Computed values

Calculations on NbMoS4 (space group R3m) with rev-vdW-DF2 yield a density of electronic states g(E) within roughly 0.2 eV on either side of the Fermi level of 0.450 states/eV per atom.
With PET-OMAD-S (machine-learned potential), we obtain for Sb2Ga3P4As (space group R3m) an E_form of -0.06 eV/atom.
Calculations on FeCuCaGe2 (space group I-4m2) (+2.4% biaxial strain parallel to (001)) with r²SCAN (remark: not the ground state) yield a net magnetization of 0.55 μB/atom.
With r²SCAN, we obtain for SnZn6Sc6Si2 (space group C2/m) a density of electronic states g(E) within roughly 0.4 eV on either side of the Fermi level of 0.636 states/eV per atom.
Calculations on tetragonal cesium superoxide (space group I4/mmm) with optB88-vdW yield a Fermi velocity averaged over the Fermi surface of 0.957 10⁵ m/s.
With HSE, we obtain for Al2InTlPo4 (space group P4/nbm) an E_form of -0.35 eV/atom.
With GGA-PBEsol, we obtain for LaYAl2O6 (space group R32) a lowest Γ-point phonon frequency excluding acoustic modes (imaginary reported as negative) of -87.84 cm-1, an average electronic part of the relative permittivity of 4.511, a directionally averaged long-wavelength refractive index of 2.124 and an optical birefringence (extraordinary minus ordinary) of -0.036.
With r2SCAN+rVV10, we obtain for Mo2NbTe6 (space group C2/m) a density of 7.325 g/cm3, a mean nearest-neighbour distance of 2.701 Å, a lattice parameter a of 15.50 Å, a cell parameter along the b axis of 3.573 Å, a c-axis lattice parameter of 9.646 Å and a lattice angle β of the conventional cell of 117.0 degrees.
Calculations on BaYAlO4 (space group I4mm) with SCAN+rVV10 yield an E_form of -3.48 eV/atom.
With r²SCAN, we obtain for Lu3Ru2Al (space group P4/mmm) (-2.4% biaxial strain in the (001) plane) a density of electronic states g(E) within roughly 0.2 eV on either side of the Fermi level of 0.489 states/eV per atom, a strain energy of 13.82 meV per atom and an average of the two in-plane principal stresses (tension taken as positive) of -4.587 GPa.
With r2SCAN+D3(BJ), we obtain for C16H24Cl2N2O4 (space group P-1) ((001) plane strained biaxially by +2%, remaining dimensions unchanged) a strain energy of 0.677 meV per atom and an average of the two in-plane principal stresses (tension taken as positive) of 0.602 GPa.
Calculations on CrMn2AlB4 (space group Pmmm) with MACE-MPA-0 (machine-learned potential) yield an E_form of -0.47 eV/atom.
Calculations on beta-ferric oxide with HSE yield a net magnetization of 2.00 μB/atom. As measured, Fe2O3 (γ) has a saturation moment per atom of 0.48 μB (0 K).
With PBEsol+SOC, we obtain for ordered MnSe0.5Te0.5 (space group Cm) a largest atomic spin magnetic moment of 4.173 μB and a magnitude of the largest atomic orbital magnetic moment of 0.026 μB.
Calculations on ZrCo5 (space group Cmmm) with r²SCAN (remark: doubtful) yield a Hill-averaged shear modulus GH of 71.68 GPa, an aggregate Young's modulus Y (VRH) of 189.3 GPa, an E − E(F-43m) of 92.42 meV per atom, an isotropic Poisson ratio (VRH) of 0.321, a polycrystalline P-wave velocity of 5.611 km s⁻¹ and a transverse acoustic velocity vT in polycrystalline form of 2.884 km s⁻¹.
With r²SCAN, we obtain for RbCs2SbF6 (space group I4/m) (remark: doubtful: it includes the strain energy of another functional's geometry) an E_form of -2.81 eV/atom.
Calculations on HfV2WO10 (space group P4) with HSE yield an absorption edge at α = 10 μm⁻¹ of 4.497 eV, a 589 nm reflectivity of 14.02 %, an index of refraction n for 589 nm light of 2.197, an extinction coefficient at 589 nm of 0.000, an index of refraction n for 193 nm light of 1.875 and an extinction coefficient at 193 nm of 1.353.
With optB88-vdW, we obtain for Bi2ZnK2Cs2 (space group R-3m) a cell volume per atom of 47.8 Å3/atom.
Calculations on Ga4Zn3Sr2Si (space group P-4m2) ((001) plane strained biaxially by +1.6%, remaining dimensions unchanged) with r²SCAN yield an average of the two in-plane principal stresses (tension taken as positive) of 2.018 GPa.
With r2SCAN+rVV10, we obtain for CoMn5 (space group Amm2) a cell volume per atom of 10.2 Å3/atom.
With r²SCAN, we obtain for Nb7Ti (space group P4/mmm) a cell volume per atom of 17.9 Å3/atom.
Calculations on HgAg2GeSOTe2 (space group P1) (-0.5% biaxial strain parallel to (001)) with GGA-PBEsol yield a lattice parameter a of 5.168 Å, a cell parameter along the b axis of 5.919 Å, a c-axis lattice parameter of 6.916 Å, a density of 7.138 g/cm3, a mean nearest-neighbour distance of 2.291 Å and a shortest center-to-vertex distance in the Ag coordination polyhedron of 2.430 Å.
Calculations on scheelite-type strontium tungstate ((110) plane strained biaxially by -3.6%, remaining dimensions unchanged) with LMBJ yield a calculated energy gap of 5.59 eV.
Calculations on Ga5FeTa (space group P4/mmm) (-2.25% biaxial strain parallel to (001)) with rSCAN (remark: doubtful: the k-mesh, or the interpolation on it, may be too coarse) yield a density of electronic states g(E) within roughly 0.2 eV on either side of the Fermi level of 0.404 states/eV per atom.